Computed values

H_i in an a-HfO₂ stack between TaN(001) electrodes with 4.8 O/nm² in excess, 3.2 Å inside the electrode from interface 1, 8.0×10¹³ per cm² by r²SCAN (remark: one site in one model) => length of the H atom's shortest bond, to Ta 1.75 Å, Bader charge of the H atom -0.51 e